* fourth transition state in the aqueous cleavage of the Ge-O bond of GeF3-OSi(OH)3 (a cluster model of a silicate of Ge) by OH⁻, 3 further explicit waters, etchant at 1 mol/L, associative path; at this point: 2 H transfers: ωB97M-V/SMD//B3LYP-D4 Ge-O WBO (bond to leaving group) 0.55, charge of the central Ge in Knizia's intrinsic atomic orbital scheme 1.78 e, IAO-derived partial atomic charge on the O being displaced -1.02 e
* second transition state in the aqueous cleavage of the Ge-O bond of Ge(OH)3-OSiH3 (a cluster model of SiGe's oxide) by HF2⁻, 6 further explicit waters, etchant at 1 mol/L, associative path; at this point: Ge-O breaks and H transfer: ωB97M-V/SMD//B3LYP-D4 Ge-O WBO (bond to leaving group) 0.16, charge of the central Ge in Knizia's intrinsic atomic orbital scheme 1.78 e, IAO-derived partial atomic charge on the O being displaced -0.89 e
* first transition state in the aqueous cleavage of the Ge-O bond of Ge(GeH3)(OH)2-OGeH3 (a cluster model of germanium's native oxide) by HF2⁻, 3 further explicit waters, etchant at 1 mol/L, associative path; at this point: Ge-F forms: ωB97M-V/SMD//B3LYP-D4 Ge-O WBO (bond to leaving group) 0.66, charge of the central Ge in Knizia's intrinsic atomic orbital scheme 1.33 e, IAO-derived partial atomic charge on the O being displaced -0.88 e, Ge-F Wiberg bond order (forming bond) 0.12
* the second transition state in the aqueous cleavage of the Ge-O bond of GeF3-OSi(OH)3 (a cluster model of a silicate of Ge) by HCl, 3 further explicit waters, etchant at 1 mol/L, its parts already together, associative path; at this point: Ge-O forms: ωB97M-V/SMD//B3LYP-D4 Ge-O WBO (bond to leaving group) 0.66, charge of the central Ge in Knizia's intrinsic atomic orbital scheme 1.69 e, IAO-derived partial atomic charge on the O being displaced -0.98 e, Ge-O Wiberg bond order (forming bond) 0.10